Computed values

* C1 Ge4 Si1 (space group P3m1), under uniaxial strain of +0.75% in the [1-100] direction: hybrid DFT (HSE06) lowest optical phonon frequency at Γ (imaginary shown as negative) 68.72 cm^-1